compound; system; method; remark; principal ⁹Be hyperfine value (smallest in size) [MHz]; principal ⁹Be hyperfine value (middle in size) [MHz]; principal ⁹Be hyperfine value (largest in size) [MHz]
beta-Ga2O3; Be incorporated on the Ga sublattice (BeGa), charge +1, spin 1, on the Ga site with 4 O at a mean 1.84 Å, about C1 symmetry, nucleus: Be with 4 O at 1.59 to 1.79 Å, part of the defect, 1.79 Å from the atom with the most spin; HSE06; a lower, rearranged state exists; 2.16; 2.72; 4.33